Relaxed structures from a DFT study of these cases:
- a Si dangling bond (backed by three N) with added F near the interface of Si3N4 on the polar faces of Al0.25Ga0.75N
- a Si dangling bond (backed by three N) near the interface of Si3N4 on the polar faces of Al0.25Ga0.75N

They can include metastable forms and reference structures, such as a clean host or a free molecule. Learned potentials proposed many of the starting structures, and made any amorphous part.

A periodic cell (Al20FGa55H20N146Si50), relaxed in r2SCAN:
292
Lattice="11.4786 0 0 -0.4415 11.4701 0 -0.3003 -0.2072 23.7841" pbc="T T T"
N 10.22 1.228 0.422
N 9.197 4.385 0.59
N 0.049 6.63 0.55
N 6.111 5.035 0.736
N 4.311 11.114 0.723
N 6.983 2.003 0.792
N 3.857 2.742 0.82
N 2.129 8.909 0.821
N 10.571 9.694 0.799
N 1.649 0.426 0.938
N 0.765 3.526 0.914
N 3.097 5.819 0.934
N 8.312 7.376 0.903
N 5.242 8.069 0.898
N 7.472 10.434 0.967
Ga 8.735 2.495 1.202
Ga 10.143 7.875 1.323
Al 9.249 10.976 1.282
Ga 6.539 0.29 1.387
Ga 3.378 0.918 1.407
Al 0.415 1.666 1.371
Ga 5.698 3.21 1.405
Ga 10.94 4.894 1.392
Ga 7.852 5.567 1.412
Al 4.77 6.289 1.42
Ga 1.801 7.068 1.377
Al 0.85 10.197 1.397
Ga 2.63 4.114 1.488
Ga 6.989 8.644 1.518
Ga 3.908 9.367 1.456
N 8.802 2.524 3.222
N 9.232 10.95 3.202
N 6.532 0.213 3.344
N 0.361 1.756 3.272
N 10.961 4.856 3.299
N 7.837 5.549 3.336
N 4.83 6.339 3.349
N 10.108 7.853 3.278
N 0.866 10.084 3.307
N 3.498 0.968 3.362
N 5.666 3.336 3.355
N 2.586 4.067 3.416
N 1.741 7.122 3.367
N 6.955 8.622 3.428
N 3.9 9.338 3.391
Ga 1.697 0.45 3.91
Ga 10.097 1.248 3.931
Ga 7.005 2.02 3.906
Ga 9.204 4.289 3.942
Al 3.051 5.844 3.925
Ga 10.551 9.662 3.914
Ga 7.458 10.444 3.947
Ga 3.912 2.758 3.99
Ga 0.806 3.526 3.957
Al 6.094 5.071 3.959
Ga -0.029 6.62 3.983
Ga 8.336 7.349 3.957
Al 5.219 8.093 3.989
Al 2.145 8.869 3.982
Ga 4.35 11.155 4.015
N 6.112 5.055 5.844
N 3.004 5.854 5.845
N 1.699 0.467 5.881
N 10.098 1.233 5.882
N 6.992 1.966 5.882
N 3.899 2.758 5.926
N 0.777 3.552 5.909
N 9.254 4.306 5.889
N -0.027 6.566 5.931
N 8.339 7.366 5.894
N 5.193 8.139 5.872
N 2.168 8.861 5.884
N 10.539 9.66 5.865
N 7.425 10.463 5.901
N 4.372 11.137 5.969
Al 6.55 0.221 6.516
Ga 0.388 1.744 6.547
Ga 8.762 2.505 6.504
Ga 5.675 3.268 6.523
Ga 2.573 4.06 6.519
Al 10.985 4.809 6.514
Ga 7.877 5.566 6.489
Ga 4.78 6.331 6.51
Al 1.725 7.105 6.486
Ga 10.116 7.882 6.52
Ga 6.979 8.651 6.489
Al 3.897 9.374 6.513
Ga 0.834 10.152 6.54
Ga 9.212 10.921 6.532
Ga 3.458 0.97 6.558
N 6.536 0.224 8.42
N 8.757 2.508 8.445
N 10.994 4.796 8.408
N 7.828 5.561 8.424
N 1.728 7.102 8.376
N 6.946 8.631 8.434
N 3.923 9.333 8.403
N 3.422 1.008 8.518
N 0.418 1.705 8.516
N 5.632 3.292 8.48
N 2.611 4.013 8.479
N 4.829 6.321 8.468
N 10.11 7.916 8.46
N 0.846 10.194 8.512
N 9.212 10.916 8.483
Ga 9.202 4.318 9.02
Al 6.107 5.039 9.046
Ga -0.037 6.608 9.022
Ga 8.32 7.368 9.007
Al 5.223 8.095 9.024
Ga 10.089 1.238 9.098
Ga 6.977 2.005 9.084
Al 3.9 2.763 9.1
Ga 0.842 3.52 9.128
Ga 3.022 5.82 9.089
Ga 2.155 8.863 9.112
Ga 7.424 10.415 9.075
Ga 4.309 11.14 9.057
Al 1.717 0.456 9.161
Ga 10.56 9.695 9.187
N 9.195 4.319 10.942
N 6.126 5.007 10.941
N -0.015 6.643 10.944
N 8.353 7.389 10.914
N 5.211 8.088 10.91
N 10.066 1.295 11.039
N 3.901 2.771 11
N 2.963 5.844 11.037
N 7.419 10.42 11.036
N 4.255 11.053 10.994
N 1.68 0.453 11.08
N 7.032 1.991 11.055
N 0.815 3.494 11.128
N 2.177 8.81 11.082
N 10.556 9.754 11.209
Ga 10.969 4.87 11.524
Ga 6.45 0.18 11.584
Al 0.348 1.703 11.647
Al 8.785 2.581 11.557
Ga 5.664 3.238 11.64
Ga 7.86 5.629 11.569
Ga 4.781 6.273 11.562
Ga 10.108 7.899 11.612
Ga 6.987 8.6 11.551
Al 3.929 9.272 11.603
Ga 3.464 0.971 11.71
Al 1.667 7.072 11.68
Ga 9.124 11.026 11.744
Ga 2.599 4.059 11.787
Ga 0.942 10.123 11.876
H 0.233 1.486 13.224
H 3.646 1.124 13.282
N 6.054 0.041 13.412
N 8.951 2.936 13.359
N 6.994 8.277 13.432
N 10.795 5.196 13.456
N 8.077 5.774 13.481
N 4.998 6.109 13.464
N 10.012 7.804 13.508
N 4.066 8.696 13.547
N 1.393 7.149 13.552
N 2.924 4.282 13.666
N 9.006 -0.014 13.776
N 5.547 3.159 13.752
N 1.581 9.834 13.831
H -0.026 4.513 13.866
Si 9.14 4.558 13.904
H 4.265 9.632 13.94
H 6.517 3.419 13.973
Si 8.408 7.415 14.003
Si 5.503 7.621 14.031
Si 4.519 4.668 14.239
Si -0.202 6.824 14.15
H 0.433 2.618 14.291
Si 2.387 8.342 14.308
H 9.292 10.953 14.332
Si 5.598 1.371 14.472
Si 8.829 1.711 14.537
Si 6.931 11.197 14.452
N 0.522 3.365 14.994
N 7.257 1.396 15.12
Si 2.134 3.902 15.124
Si 0.931 10.594 15.151
N 1.53 0.8 15.415
N 9.162 4.293 15.567
N 10.698 10.618 15.565
N 10.079 1.797 15.735
N 3.313 2.764 15.747
N 5.721 7.663 15.738
N 8.484 7.87 15.708
N 6.557 10.177 15.73
N 4.64 0.499 15.786
N -0.392 6.756 15.923
Si 10.572 3.418 15.986
N 4.629 4.864 15.978
N 2.806 8.022 15.985
Si -0.106 0.793 16.134
Si 3.007 1.203 16.2
H 9.01 5.094 16.166
N 1.867 5.247 16.241
Si 7.059 8.623 16.269
Si 4.384 7.961 16.686
Si 9.803 7.579 16.774
N 1.332 10.029 16.811
Si 5.261 10.875 16.753
Si 4.428 3.389 16.914
H 6.398 2.288 16.978
Si 3.359 5.462 17.052
Si 0.433 5.653 17.07
Si -0.328 10.202 17.189
N 4.249 9.577 17.358
N 10.938 4.129 17.47
Si 2.519 9.097 17.507
N 5.613 2.439 17.619
H 6.735 6.316 17.692
N 10.4 8.868 17.824
N 6.866 0.132 17.933
N -0.137 0.35 17.861
N 2.576 1.421 17.865
N 4.051 6.77 17.901
N 9.364 6.433 17.966
N 7.188 8.856 17.967
N 3.317 4.08 18.085
H 2.096 0.639 18.287
Si 7.83 6.042 18.633
Si 9.637 3.83 18.691
N 0.644 6.422 18.65
Si 7.454 10.451 18.661
Si 2.439 2.824 18.847
N 7.981 4.382 18.943
Si 6.026 1.292 18.955
N 9.484 2.153 19.05
N 2.136 8.692 19.228
Si 10.378 0.7 19.278
Si 10.507 6.438 19.275
N 9.062 10.659 19.332
H 8.517 2.053 19.43
Si 6.621 8.284 19.532
Si 10.2 9.276 19.514
Si 4.49 6.529 19.581
N 4.941 0.092 19.734
N 0.914 2.836 19.838
N 10.328 4.852 19.922
Si 1.732 7.019 19.939
N 5.396 4.995 19.974
N 5.006 8.125 20.003
N 7.523 6.957 20.091
N 6.697 9.926 20.117
N 6.713 2.224 20.153
N 3.528 2.69 20.179
Si 6.829 3.888 20.171
N 9.967 7.759 20.214
N 3.047 5.91 20.313
N 2.251 0.328 20.392
Si 1.83 10.037 20.424
N 0.081 9.857 20.453
Si 3.838 1.037 20.604
Si 3.947 4.328 20.639
Si 4.832 9.884 20.595
Si -0.079 3.919 20.74
Si 1.143 1.468 20.979
H -0.309 10.635 21.001
N 11.018 0.811 21.065
Si 8.697 7.453 21.322
H 0.334 8.177 21.366
N 0.776 7.26 21.471
N 3.215 9.879 21.525
H 7.626 1.028 21.646
Si 7.292 10.209 21.733
N 8.382 0.376 21.934
N 7.286 4.284 21.95
N 0.589 4.755 22.12
N 8.241 8.857 22.14
N 10.231 3.047 22.177
N 5.579 10.259 22.206
N 4.173 1.066 22.294
Si 9.838 1.21 22.339
N 4.306 3.946 22.302
N 9.5 6.095 22.254
N 1.687 2.277 22.439
F 5.595 6.315 22.432
Si -0.188 6.239 22.529
Si 8.883 4.469 22.609
Si 4.089 10.911 22.747
Si 5.779 4.746 22.768
Si 3.457 2.499 22.871
Si 0.467 3.322 23.019
H 1.908 8.673 23.584
H 10.215 9.458 23.558
H 7.952 7.308 23.676
H 4.975 7.893 23.66
H 6.963 10.106 23.768

A periodic cell (Al20FGa55H20N146Si50), relaxed in r2SCAN:
292
Lattice="11.4786 0 0 -0.4415 11.4701 0 -0.3003 -0.2072 23.7841" pbc="T T T"
H 7.443 10.304 0.011
N 10.201 1.2 0.47
N 0.045 6.633 0.534
N 9.176 4.409 0.679
N 6.992 1.979 0.762
N 3.839 2.715 0.832
N 0.758 3.524 0.838
N 6.098 5.02 0.76
N 2.127 8.904 0.847
N 10.571 9.687 0.827
N 4.289 11.08 0.769
N 1.641 0.42 0.934
N 3.111 5.813 0.939
N 8.312 7.376 0.925
N 5.255 8.079 0.931
N 7.496 10.424 1.009
Ga 8.738 2.502 1.248
Ga 10.14 7.863 1.334
Al 9.266 10.968 1.343
Ga 6.548 0.266 1.404
Al 0.413 1.682 1.356
Ga 5.694 3.191 1.407
Ga 10.957 4.877 1.4
Ga 7.835 5.585 1.448
Al 4.78 6.363 1.398
Ga 1.805 7.056 1.373
Al 0.853 10.188 1.417
Ga 3.359 0.895 1.453
Ga 2.597 4.115 1.46
Ga 6.932 8.616 1.532
Ga 3.945 9.279 1.487
N 8.794 2.516 3.249
N 9.241 10.947 3.248
N 0.364 1.758 3.269
N 10.968 4.848 3.309
N 10.113 7.845 3.292
N 0.863 10.085 3.327
N 6.533 0.205 3.354
N 3.493 0.963 3.388
N 5.67 3.317 3.355
N 2.58 4.058 3.404
N 7.829 5.549 3.368
N 4.823 6.316 3.372
N 1.741 7.116 3.372
N 3.885 9.342 3.439
N 6.976 8.624 3.466
Ga 1.688 0.448 3.925
Ga 10.105 1.249 3.947
Ga 7 2.008 3.929
Ga 9.203 4.291 3.948
Al 3.055 5.834 3.916
Ga 10.555 9.65 3.934
Ga 3.907 2.76 3.988
Ga 0.811 3.522 3.963
Al 6.084 5.063 3.966
Ga -0.024 6.613 3.989
Ga 8.337 7.351 3.974
Al 5.221 8.081 3.966
Al 2.143 8.863 3.996
Ga 7.462 10.432 3.966
Ga 4.348 11.142 4.029
N 2.999 5.846 5.848
N 1.697 0.464 5.896
N 10.103 1.232 5.897
N 6.992 1.959 5.9
N 3.899 2.754 5.93
N 0.778 3.546 5.919
N 9.257 4.3 5.899
N 6.112 5.042 5.856
N -0.028 6.559 5.942
N 8.343 7.359 5.915
N 5.195 8.131 5.873
N 2.161 8.855 5.902
N 10.54 9.654 5.886
N 7.426 10.463 5.923
N 4.375 11.137 5.986
Al 6.551 0.215 6.53
Ga 8.764 2.502 6.511
Ga 5.674 3.263 6.529
Ga 2.574 4.057 6.519
Al 10.986 4.804 6.519
Ga 7.876 5.559 6.492
Ga 4.779 6.327 6.5
Al 1.724 7.097 6.488
Ga 10.116 7.874 6.53
Ga 6.975 8.644 6.486
Al 3.899 9.366 6.506
Ga 9.213 10.919 6.54
Ga 3.459 0.967 6.56
Ga 0.39 1.742 6.559
Ga 0.835 10.147 6.55
N 6.539 0.218 8.436
N 10.993 4.792 8.417
N 7.83 5.555 8.431
N 1.727 7.098 8.381
N 6.947 8.627 8.44
N 3.925 9.331 8.405
N 3.424 1.004 8.526
N 0.421 1.702 8.533
N 8.759 2.504 8.455
N 5.634 3.285 8.491
N 2.613 4.008 8.483
N 4.83 6.318 8.469
N 10.109 7.913 8.474
N 0.849 10.196 8.526
N 9.216 10.917 8.494
Ga 9.2 4.314 9.025
Al 6.108 5.036 9.042
Ga -0.037 6.605 9.023
Ga 8.315 7.363 9.007
Al 5.224 8.092 9.019
Ga 10.09 1.238 9.107
Ga 6.982 2 9.089
Al 3.901 2.759 9.097
Ga 0.844 3.52 9.129
Ga 3.025 5.818 9.081
Ga 2.158 8.859 9.104
Ga 7.43 10.407 9.074
Ga 4.311 11.134 9.056
Al 1.722 0.457 9.169
Ga 10.562 9.695 9.184
N 6.128 5.005 10.939
N -0.018 6.644 10.948
N 8.343 7.384 10.92
N 5.211 8.089 10.911
N 3.903 2.767 11
N 9.193 4.314 10.951
N 2.965 5.844 11.033
N 7.432 10.41 11.04
N 4.262 11.051 11.001
N 1.693 0.46 11.102
N 10.07 1.298 11.055
N 7.039 1.981 11.063
N 0.817 3.498 11.132
N 2.179 8.808 11.078
N 10.559 9.757 11.208
Ga 10.966 4.869 11.521
Ga 4.783 6.275 11.548
Ga 6.467 0.165 11.58
Al 8.785 2.58 11.576
Ga 5.672 3.234 11.622
Ga 7.86 5.623 11.575
Ga 10.097 7.903 11.596
Ga 6.982 8.598 11.556
Al 3.928 9.269 11.598
Ga 3.485 0.973 11.702
Al 0.352 1.711 11.654
Al 1.669 7.072 11.669
Ga 9.13 11.026 11.747
Ga 2.602 4.061 11.773
Ga 0.943 10.119 11.86
H 0.226 1.516 13.232
H 3.783 1.143 13.291
N 6.086 -0.009 13.411
N 8.935 2.947 13.384
N 10.787 5.204 13.45
N 5.001 6.112 13.45
N 6.973 8.286 13.448
N 8.068 5.773 13.494
N 1.389 7.152 13.544
N 9.986 7.821 13.493
N 4.052 8.694 13.554
N 5.569 3.146 13.717
N 2.947 4.274 13.651
N 9.01 0 13.801
N 1.568 9.834 13.815
H 6.541 3.39 13.942
H -0.022 4.538 13.866
Si 9.141 4.568 13.929
H 4.256 9.631 13.942
Si 8.389 7.417 14
Si 5.482 7.621 14.037
Si -0.219 6.844 14.109
Si 4.55 4.656 14.201
H 0.433 2.647 14.283
Si 2.377 8.346 14.308
H 9.309 10.974 14.349
Si 5.573 1.333 14.416
Si 6.946 11.184 14.478
Si 8.82 1.722 14.561
N 0.542 3.383 14.996
N 7.236 1.385 15.132
Si 2.163 3.895 15.108
Si 0.88 10.6 15.105
N 1.508 0.802 15.376
N 10.654 10.645 15.53
N 9.195 4.324 15.599
N 3.358 2.732 15.701
N 8.456 7.857 15.712
N 4.64 0.454 15.759
N 10.076 1.836 15.77
N 5.68 7.657 15.753
N 6.58 10.18 15.788
N 4.701 4.833 15.937
N -0.389 6.794 15.864
Si 10.607 3.456 16.019
N 2.798 8.048 16.003
Si -0.119 0.806 16.13
Si 3.009 1.172 16.134
H 9.04 5.119 16.204
N 1.942 5.252 16.235
Si 7.028 8.59 16.29
Si 9.797 7.582 16.743
Si 4.361 7.927 16.744
N 1.267 10.018 16.75
Si 4.528 3.342 16.826
Si 5.251 10.863 16.763
H 6.406 2.055 16.912
Si 3.434 5.39 17.043
Si 0.494 5.751 16.995
Si -0.383 10.196 17.148
Si 2.496 9.162 17.443
N 4.233 9.576 17.389
N 11.069 4.204 17.462
N 5.684 2.361 17.572
H 6.807 6.05 17.686
N 2.584 1.337 17.787
N 10.28 8.917 17.791
N -0.163 0.311 17.862
N 9.396 6.43 17.937
N 4.045 6.696 17.945
N 6.829 0.121 18.03
N 3.48 3.999 18.044
N 7.077 8.774 18.009
H 1.993 0.616 18.171
N 0.605 6.747 18.434
H 8.755 2.135 18.474
Si 7.924 5.99 18.642
Si 7.354 10.366 18.727
Si 2.665 2.724 18.781
Si 10.06 3.883 18.901
Si 5.904 1.285 19.004
N 9.634 2.203 18.982
N 8.353 4.428 19.192
Si 10.569 6.503 19.216
N 2.103 8.848 19.189
Si 10.352 0.683 19.28
N 8.957 10.669 19.377
Si 10.095 9.287 19.491
Si 6.502 8.128 19.566
Si 4.269 6.263 19.664
N 4.981 -0.089 19.848
N 1.304 3.02 19.825
Si 1.601 7.261 19.792
N 3.83 2.285 19.948
N 10.931 4.97 19.925
N 5.426 4.887 19.978
N 2.562 5.853 20.122
N 7.494 6.866 20.096
N 4.883 7.933 20.092
N 6.404 2.467 20.227
N 9.902 7.76 20.164
N 6.616 9.77 20.178
Si 7.11 4.038 20.286
N 2.132 0.313 20.366
N -0.048 9.889 20.445
Si 1.689 10.058 20.425
Si 1.124 4.649 20.468
Si 3.763 0.739 20.641
Si 4.897 3.368 20.594
Si 4.727 9.698 20.599
Si 1.119 1.595 20.912
N 10.978 0.932 21.002
H -0.407 10.703 20.963
Si 8.704 7.353 21.315
N 0.704 7.364 21.408
H 0.157 8.224 21.369
N 3.114 9.862 21.532
Si 7.35 10.098 21.722
N 8.352 0.285 22.024
N 7.347 4.314 22.029
N 8.242 8.754 22.148
N 0.775 4.826 22.178
N 9.548 6.022 22.208
N 4.073 0.941 22.317
N 4.515 3.639 22.253
N 5.498 10.015 22.306
H 7.561 0.803 22.432
Si 9.81 1.262 22.393
N 1.674 2.295 22.392
N 10.111 3.036 22.376
F 5.464 6.203 22.388
Si -0.156 6.241 22.509
Si 8.959 4.401 22.694
Si 5.785 4.698 22.82
H 5.416 9.127 22.846
Si 3.94 10.83 22.826
Si 3.423 2.418 22.904
Si 0.377 3.352 22.904
H 1.911 8.66 23.611
H 10.226 9.466 23.588
H 7.932 7.297 23.7

A periodic cell (Al20FGa55H20N146Si50, charge +2), relaxed in HSE06:
292
Lattice="11.4786 0 0 -0.4415 11.4701 0 -0.3003 -0.2072 23.7841" pbc="T T T"
H 7.662 10.134 0.005
N 10.308 1.185 0.466
N 0.108 6.654 0.545
N 6.204 4.976 0.584
N 7.073 1.94 0.727
N 9.262 4.409 0.683
N 1.962 0.59 0.756
N 3.786 2.612 0.828
N 0.796 3.549 0.834
N 2.24 8.918 0.798
N 10.714 9.745 0.798
N 4.404 11.033 0.813
N 3.173 5.8 0.922
N 5.352 8.014 0.888
N 8.428 7.382 0.95
N 7.615 10.376 0.987
Ga 5.713 3.149 1.235
Ga 8.795 2.514 1.253
Al 1.005 10.251 1.328
Al 9.361 10.972 1.349
Ga 6.673 0.217 1.363
Al 0.486 1.733 1.351
Ga 2.656 4.097 1.438
Ga 11.024 4.912 1.425
Ga 7.916 5.577 1.437
Al 4.855 6.233 1.374
Ga 1.873 7.058 1.356
Ga 10.252 7.902 1.353
Ga 4.018 9.272 1.513
Ga 7.081 8.609 1.56
Ga 3.664 0.834 1.727
N 0.458 1.732 3.237
N 8.86 2.516 3.233
N 5.715 3.315 3.245
N 0.967 10.151 3.236
N 9.315 10.947 3.241
N 6.609 0.19 3.325
N 11.03 4.853 3.32
N 7.889 5.547 3.346
N 4.901 6.315 3.314
N 1.801 7.135 3.343
N 10.19 7.868 3.297
N 2.637 4.066 3.388
N 3.979 9.31 3.424
N 7.019 8.613 3.456
N 3.583 0.939 3.553
Ga 10.169 1.25 3.941
Ga 7.045 2.011 3.892
Al 6.147 5.041 3.938
Al 3.109 5.843 3.902
Ga 10.644 9.67 3.921
Ga 1.748 0.455 4.007
Ga 3.984 2.805 4.008
Ga 0.875 3.529 3.965
Ga 9.261 4.29 3.953
Ga 0.042 6.62 3.999
Ga 8.406 7.347 3.978
Al 5.291 8.052 4.011
Al 2.209 8.875 3.977
Ga 7.534 10.432 3.974
Ga 4.473 11.097 4.097
N 6.15 5.037 5.825
N 3.044 5.855 5.827
N 1.736 0.468 5.93
N 10.149 1.239 5.882
N 7.027 1.96 5.867
N 3.945 2.768 5.934
N 0.82 3.545 5.909
N 9.294 4.303 5.89
N 0.018 6.566 5.936
N 8.386 7.363 5.905
N 5.239 8.122 5.884
N 2.204 8.869 5.876
N 10.601 9.663 5.865
N 7.477 10.46 5.915
N 4.433 11.121 6.016
Al 6.607 0.219 6.546
Ga 8.799 2.502 6.504
Ga 5.72 3.264 6.537
Ga 2.611 4.067 6.525
Al 11.024 4.808 6.52
Ga 7.911 5.562 6.49
Ga 4.819 6.314 6.51
Al 1.767 7.105 6.487
Ga 10.16 7.883 6.53
Ga 7.02 8.646 6.504
Al 3.939 9.354 6.532
Ga 9.265 10.923 6.541
Ga 3.511 0.976 6.574
Ga 0.422 1.753 6.583
Ga 0.879 10.146 6.579
N 6.567 0.224 8.44
N 8.777 2.505 8.443
N 11.012 4.798 8.412
N 7.846 5.559 8.421
N 1.747 7.107 8.376
N 6.964 8.632 8.442
N 3.939 9.329 8.415
N 3.449 1.01 8.526
N 0.438 1.71 8.539
N 5.657 3.289 8.486
N 2.63 4.018 8.479
N 4.847 6.318 8.465
N 10.126 7.922 8.467
N 0.87 10.199 8.535
N 9.238 10.922 8.488
Ga 9.216 4.315 9.022
Al 6.125 5.039 9.048
Ga -0.022 6.613 9.024
Ga 8.332 7.367 9.012
Al 5.24 8.092 9.029
Ga 10.104 1.243 9.114
Ga 7.002 2.006 9.098
Al 3.918 2.77 9.103
Ga 0.86 3.53 9.137
Ga 3.037 5.825 9.091
Ga 2.172 8.862 9.125
Ga 7.452 10.411 9.085
Ga 4.334 11.137 9.06
Al 1.741 0.464 9.177
Ga 10.578 9.7 9.199
N 9.189 4.317 10.945
N 6.122 5.009 10.938
N -0.03 6.654 10.948
N 8.334 7.392 10.92
N 5.201 8.091 10.916
N 3.901 2.779 11.004
N 2.953 5.853 11.037
N 7.43 10.413 11.046
N 4.261 11.053 10.998
N 1.695 0.468 11.105
N 10.067 1.303 11.057
N 7.034 1.985 11.066
N 0.812 3.51 11.128
N 2.165 8.818 11.091
N 10.552 9.765 11.214
Ga 10.955 4.877 11.52
Ga 6.464 0.168 11.585
Al 0.351 1.721 11.649
Al 8.78 2.586 11.578
Ga 5.669 3.242 11.631
Ga 7.853 5.628 11.565
Ga 4.774 6.275 11.551
Ga 10.083 7.912 11.608
Ga 6.969 8.601 11.566
Al 3.915 9.272 11.602
Ga 3.488 0.98 11.691
Al 1.652 7.08 11.682
Ga 2.591 4.07 11.778
Ga 9.122 11.035 11.754
Ga 0.927 10.133 11.874
H 0.229 1.518 13.23
H 3.789 1.163 13.298
N 6.053 -0.005 13.409
N 8.898 2.955 13.388
N 10.748 5.213 13.446
N 8.029 5.776 13.481
N 4.967 6.103 13.451
N 9.932 7.829 13.504
N 6.919 8.28 13.456
N 1.331 7.173 13.554
N 3.993 8.696 13.559
N 5.526 3.146 13.73
N 2.904 4.286 13.665
N 8.965 0.019 13.813
N 1.499 9.86 13.845
H -0.062 4.553 13.865
Si 9.103 4.58 13.918
H 4.212 9.628 13.945
H 6.491 3.389 13.974
Si 8.334 7.412 14.002
Si 5.422 7.617 14.034
Si -0.278 6.85 14.113
Si 4.507 4.656 14.21
H 0.399 2.667 14.277
Si 2.311 8.372 14.314
Si 5.516 1.332 14.402
H 9.261 11.003 14.37
Si 6.9 11.188 14.485
Si 8.759 1.734 14.562
N 0.499 3.398 14.993
N 7.179 1.384 15.142
Si 2.119 3.911 15.121
Si 0.807 10.622 15.139
N 1.444 0.823 15.433
N 9.154 4.349 15.591
N 10.579 10.687 15.554
N 4.576 0.459 15.745
N 3.294 2.745 15.72
N 8.38 7.833 15.719
N 10.007 1.866 15.789
N 5.589 7.649 15.753
N 6.515 10.16 15.776
N 11.011 6.777 15.874
Si 10.558 3.477 15.986
N 4.653 4.831 15.952
N 2.706 8.075 16.012
Si -0.186 0.841 16.148
Si 2.96 1.185 16.162
H 8.985 5.137 16.199
N 1.898 5.248 16.279
Si 6.946 8.565 16.283
Si 4.275 7.95 16.739
Si 5.178 10.842 16.726
Si 4.478 3.334 16.821
Si 9.709 7.56 16.762
N 1.165 10.051 16.793
H 6.337 2.023 16.914
Si 0.441 5.775 16.997
Si 3.4 5.388 17.066
Si -0.493 10.229 17.171
Si 2.41 9.182 17.44
N 4.145 9.591 17.381
N 11.037 4.172 17.455
N 5.605 2.32 17.57
N 2.586 1.36 17.834
H 6.671 5.919 17.815
N 10.181 8.925 17.791
N 11.17 0.374 17.888
N 6.742 0.066 18.01
N 9.279 6.405 17.962
N 3.963 6.724 17.953
N 6.969 8.727 18.006
N 3.495 4.008 18.086
H 2.051 0.614 18.247
H 8.748 2.166 18.386
N 0.478 6.79 18.419
Si 7.82 5.934 18.736
Si 7.26 10.307 18.715
Si 2.685 2.738 18.841
Si 10.072 3.942 18.866
Si 5.792 1.182 18.951
N 9.361 2.223 19.21
N 8.391 4.388 19.177
Si 10.464 6.514 19.215
N 2.03 8.859 19.185
Si 10.207 0.639 19.318
N 8.858 10.635 19.375
Si 10.027 9.285 19.494
Si 6.407 8.102 19.585
Si 4.031 6.419 19.684
Si 1.438 7.322 19.782
N 4.889 -0.057 19.877
N 1.296 3.041 19.861
N 10.906 4.987 19.929
N 3.861 2.343 20.038
N 6.433 2.39 20.122
N 2.386 5.921 20.101
N 7.442 6.877 20.131
N 4.777 7.977 20.129
N 5.109 5.113 20.191
N 9.843 7.767 20.183
N 6.551 9.745 20.175
Si 7.823 3.296 20.325
N 2.09 0.34 20.366
Si 5.056 3.429 20.385
N -0.088 9.903 20.418
Si 1.667 10.069 20.431
Si 1.093 4.687 20.473
Si 3.709 0.794 20.728
Si 4.703 9.736 20.665
Si 0.999 1.578 20.828
N 10.877 0.912 20.951
H -0.461 10.69 20.952
Si 8.638 7.398 21.341
N 0.632 7.414 21.43
H 0.058 8.255 21.413
N 3.065 9.835 21.554
N 4.842 4.533 21.676
Si 7.207 10.117 21.753
N 7.614 4.018 21.933
N 8.331 0.317 22.063
N 0.754 4.825 22.186
N 9.551 6.05 22.247
N 8.204 8.814 22.165
N 5.482 10.152 22.255
N 3.865 0.853 22.437
Si 9.813 1.224 22.406
N 1.372 2.124 22.407
N 10.137 3.011 22.369
Si -0.161 6.264 22.517
F 6.517 6.421 22.538
H 7.584 0.8 22.581
Si 6.205 4.851 22.633
Si 9.097 4.395 22.709
Si 4.008 10.754 22.831
Si 0.316 3.36 22.903
Si 2.604 1.488 23.384
H 2.042 8.664 23.564
H 10.299 9.503 23.564
H 8.054 7.308 23.728
H 5.101 7.901 23.658
